VTa$_5$C$_3$ (P3m1), neutral vacant tantalum site (Va$_{Ta}$) (site 3 of 5), 36 atoms per supercell by r2SCAN → density of states within about 0.4 eV of the Fermi level 0.404 states/eV per atom
AuPdCo$_2$La$_4$C$_2$ (I4/mmm) by LDA (remark: doubtful: it includes the strain energy of another functional's geometry) → formation energy -0.4 eV per atom
PbY$_3$C (Pm-3m), antimony atom occupying a lead lattice site (SbPb), site fraction 1/8 by HSE06 → substitution energy -0.3 eV
InNbTaC (P-6m2), neutral interstitial tantalum (Ta$_{i}$), 32 atoms per supercell by HSE06 → density of states within about 0.4 eV of the Fermi level 0.329 states/eV per atom
Sn3GeSSe7 (P3m1), neutral Sn vacancy (site 1 of 3), 48-atom cell by LDA → computed gap between filled and empty levels 0.000 eV
VW2GeSi5 (Fmm2), (010) surface, 13.6 Å film by SG4 → density of states within about 0.2 eV of the Fermi level 0.571 states/eV per atom
AgSn (I4/m), (110) surface, 7.5 Å film by r2SCAN → density of states within about 0.2 eV of the Fermi level 0.376 states/eV per atom
Sb$_6$S$_2$Te$_7$ (C2/m), phosphorus atom occupying a tellurium lattice site (PTe) (site 2 of 4), site fraction 1/21 by r2SCAN → lattice constant a 21.27 Å, lattice constant b 4.197 Å, lattice constant c 14.18 Å, mean distance from the doped site to its 6 nearest neighbours 2.976 Å, change in volume per atom -1.486 %
Si (P222$_1$), neutral hydrogen interstitial (H$_{i}$), 72 atoms per supercell by PBEsol → net spin moment of the cell 1 μB, largest spin moment on one atom 0.124 μB
Mn2Fe5Co (P3m1) by r2SCAN → density of states within about 0.2 eV of the Fermi level 1.210 states/eV per atom, shear modulus (Hill average) 180.2 GPa, Young's modulus (Hill average) 454.6 GPa, elastic constant C11 555.5 GPa, elastic constant C12 218.8 GPa, elastic constant C13 167.0 GPa
Zn$_2$ZrSc (Cmcm) by LDA (remark: doubtful: it includes the strain energy of another functional's geometry) → formation energy -0.3 eV per atom
Ge6SiC (R3m), (11-20) surface, 9.5 Å film by r2SCAN+SOC (remark: doubtful: the gap is so narrow that the bands may be crossed or inverted) → computed smallest direct gap 0.174 eV
Pd$_5$CuBa$_2$O$_8$ (P-4m2) by MACE-MPA-0 (machine-learned potential) → formation energy -1.1 eV per atom
C54 Al$_2$Ru, molybdenum atom occupying a ruthenium lattice site (MoRu), site fraction 1/8 by r2SCAN+rVV10 (remark: doubtful: the moment doesn't fit the electron count, so bands are partly filled on this k-mesh) → computed gap between filled and empty levels 0.000 eV
α-TeO2 (P41212), Sc substituting for Te, 1 in 16 by PBEsol → substitution energy -4.8 eV
MoZrTi$_2$Se$_8$ (C2/m) by vdW-DF-C09 → density of states within about 0.4 eV of the Fermi level 0.516 states/eV per atom, spin polarisation near the Fermi level 10.56 %, largest spin moment on one atom 0.866 μB
AuZr$_8$(101) surface (I4/mmm), film 11.6 angstroms in thickness by r2SCAN+SOC → work function 3.5 eV
BiRuSc$_2$ (P4/mmm), manganese atom occupying a scandium lattice site (MnSc), site fraction 1/16 by r2SCAN → density of states within about 0.4 eV of the Fermi level 0.329 states/eV per atom, spin polarisation near the Fermi level 2.60 %, net spin moment of the cell 4.771 μB, largest spin moment on one atom 4.243 μB
Zr$_2$HfSe$_3$Te$_3$, arsenic atom occupying a tellurium lattice site (AsTe) (site 3 of 3) in a sheet, site fraction 1/9 by HSE06 (remark: doubtful: it includes the strain energy of another functional's geometry) → substitution energy 1.1 eV
Pt$_3$SSe$_3$Te$_2$(010) surface (Cm), film 3.9 angstroms in thickness by HSE06 (remark: doubtful: this k-mesh is coarse for a metal) → ionization energy 5.3 eV
Al$_3$RhNb$_2$(10-10) surface (P6$_3$/mmc), film 9.0 angstroms in thickness by PET-OMat-S (machine-learned potential) → surface energy 1.8 J/m²
Ba2GeP2 (P21/c), Sb substituting for Ge, 1 in 8 by r2SCAN → lattice constant a 8.621 Å, lattice constant b 9.636 Å, lattice constant c 7.566 Å, mean distance from the doped site to its 3 nearest neighbours 2.578 Å, change in volume per atom 0.833 %
hcp Ag (P63/mmc), Ni substituting for Ag, 1 in 36 by r2SCAN-L → density of states within about 0.4 eV of the Fermi level 0.335 states/eV per atom
Ga$_2$S$_2$Te (I4$_1$md), titanium atom occupying a gallium lattice site (TiGa), site fraction 1/12 by DSH → computed widest gap near the Fermi level 2.778 eV, computed gap between filled and empty levels 2.778 eV, net spin moment of the cell 1 μB, largest spin moment on one atom 0.878 μB
La3RuSn (P21/m), (010) surface, 7.2 Å film by HSE06 (remark: doubtful: it includes the strain energy of another functional's geometry) → surface energy 0.9 J/m²
AgPd$_4$Ca$_2$Sb$_3$ (P-4m2) by PBEsol → bulk modulus 89 GPa
AlCa$_2$O$_4$ (I4/mmm), neutral interstitial calcium (Ca$_{i}$), 35 atoms per supercell by HSE12s → density of states within about 0.4 eV of the Fermi level 0.477 states/eV per atom
Ta3Pd (Pm-3n) by PBEsol+DMFT → largest lasting moment of a d shell in the paramagnet 0.027 μB, largest instantaneous moment of a d shell 0.893 μB, mass enhancement of the quasiparticles 1.007
MnZnF4 (P21/c), (010) surface, 9.6 Å film by r2SCAN (remark: not the ground state) → ionization energy 6.3 eV
Ga$_4$Zn$_3$PdSr$_2$ (C222) by WC → density of states within about 0.4 eV of the Fermi level 0.421 states/eV per atom
La3FeGa3Ge2 (P31m), neutral H interstitial, 27-atom cell, from the pure elements by r2SCAN+rVV10 (remark: doubtful: it includes the strain energy of another functional's geometry) → formation energy -1.0 eV
ScMg$_7$ (Fm-3m) by PBEsol → density of states within about 0.4 eV of the Fermi level 0.740 states/eV per atom